[r²SCAN+SOC] C₁₀H₁₀Br₂N₂Pd (C2/m, monoclinic): hole mass (harmonic mean over directions) = 4.827 m_e
[r²SCAN+D3(BJ)] C₆H₆N₄O₂ (P1̄, triclinic), at 4 GPa (remark: doubtful: the cell isn't fully relaxed): hole mass (harmonic mean over directions) = 4.459 m_e
[rev-vdW-DF2] W₃MoSe₄Te₄ (Cm, monoclinic), +1% uniaxial strain parallel to [100] (remark: doubtful): hole mass (harmonic mean over directions) = 0.582 m_e
[HSE06+D3] CSe2 (P42/mnm), +2.25% shear strain between [110] and [001] (remark: doubtful): hole mass (harmonic mean over directions) = 0.940 m_e
[PBEsol] PbMg₄S₃Se₂ (Imm2, orthorhombic) (remark: doubtful): hole mass (harmonic mean over directions) = 2.109 m_e
[PBEsol] CuAg₃Zn₂Si₂S₈ (P1, triclinic), +1% uniaxial strain parallel to [010]: hole mass (harmonic mean over directions) = 0.730 m_e, energy relative to the unstrained cell = 0.389 meV/atom, uniaxial stress, positive in tension = 0.687 GPa
[TASK] InP (indium(III) phosphide): hole mass (harmonic mean over directions) = 0.214 m_e [experimental value: hole mass = 0.6 m_e (zincblende)]
[mBEEF] XeF₂ (xenon difluoride) (I4/mmm, tetragonal): hole mass (harmonic mean over directions) = 2.042 m_e
[r2SCAN] Sr2AlNbO6 (Fm-3m), +3.6% uniaxial strain along [111] (remark: doubtful: the result may have an error that comes from the set-up or the analysis): hole mass (harmonic mean over directions) = 1.209 m_e
[mBEEF] Mg₂SeS (P4̄m2, tetragonal), [100] axis strained by -3%, remaining dimensions unchanged (remark: doubtful): hole mass (harmonic mean over directions) = 0.704 m_e
[rVV10] C₂₄H₂₂N₂O₄ (P1̄, triclinic), at 1.5 GPa (remark: doubtful): hole mass (harmonic mean over directions) = 1.836 m_e
[PBEsol] In₂Ga₃P₅ (Cm, monoclinic), -2.4% uniaxial strain parallel to [010]: hole mass (harmonic mean over directions) = 0.185 m_e, energy relative to the unstrained cell = 4.752 meV/atom, uniaxial stress, positive in tension = -2.844 GPa
[LMBJ] RbBaTeF (P4/nmm, tetragonal) (remark: doubtful): hole mass (harmonic mean over directions) = 1.562 m_e
[GLLB-SC] Ba₂Ca₂Sb₂Se (I4/mmm, tetragonal): hole mass (harmonic mean over directions) = 0.534 m_e
[PBEsol] ZnSnAsP (I2₁2₁2₁, orthorhombic), +1.2% uniaxial strain parallel to [100] (remark: doubtful: the gap is so narrow that the bands may be inverted): hole mass (harmonic mean over directions) = 0.064 m_e
[rev-vdW-DF2] CuS₂C₂O₆H₆ (P1̄, triclinic) (remark: doubtful): hole mass (harmonic mean over directions) = 2.657 m_e
[mBEEF] Li2SrO2 (P-3m1): hole mass (harmonic mean over directions) = 1.168 m_e
[r2SCAN] Mg₂HgZnSeTe₃ (Amm2, orthorhombic) (remark: doubtful): hole mass (harmonic mean over directions) = 0.256 m_e
[MVS] Y₃Sc₂GaN₆ (Pmm2, orthorhombic): hole mass (harmonic mean over directions) = 0.394 m_e
[GLLB-SC] CdGeCl6 (R-3) (remark: doubtful): hole mass (harmonic mean over directions) = 1.918 m_e
[r2SCAN] LiZn₂ScO₄ (Ama2, orthorhombic) (remark: doubtful): hole mass (harmonic mean over directions) = 3.695 m_e
[GLLB-SC] zinc-blende beryllium selenide (F4̄3m, cubic), -3% biaxial (111) strain at constant perpendicular cell length: hole mass (harmonic mean over directions) = 0.375 m_e
[PBEsol] NaTaF₆ (sodium hexafluorotantalate) (P4₂/mcm, tetragonal), +2.25% shear, axes [001] and [110]: hole mass (harmonic mean over directions) = 4.848 m_e, energy relative to the unstrained cell = -0.022 meV/atom, shear stress = -0.008 GPa
[HSE06] Na₂AgTlF₆ (R3, rhombohedral), at 5 GPa (remark: doubtful): hole mass (harmonic mean over directions) = 9.239 m_e
[r2SCAN] BaPb2Te2Se (Immm) (remark: doubtful): hole mass (harmonic mean over directions) = 0.249 m_e
[r2SCAN] SrAg2SeTe (P3m1): hole mass (harmonic mean over directions) = 0.299 m_e
[r2SCAN] Ga₂SiGeO₆ (P31m, trigonal): hole mass (harmonic mean over directions) = 1.018 m_e
[PBEsol] CsRbAg6Te4 (C2/m), +0.8% uniaxial strain along [001] (remark: doubtful: the result may have an error that comes from the set-up or the analysis): hole mass (harmonic mean over directions) = 0.471 m_e
[mBJ] Ba₃As₂S₈ (P3̄m1, trigonal), -1.5% equibiaxial strain in (0001): hole mass (harmonic mean over directions) = 0.844 m_e, median energy of the optical transitions = 6.914 eV
[r²SCAN+D3(BJ)] C16H24Br4CuN2 (C2), on the lattice of C16H24Cl4CuN2 (remark: doubtful): hole mass (harmonic mean over directions) = 4.519 m_e
[mBJ] Cd₃ZnTe₄ (R3m, rhombohedral): hole mass (harmonic mean over directions) = 0.326 m_e
[LDA] HgN₂ (C2/m, monoclinic): hole mass (harmonic mean over directions) = 0.478 m_e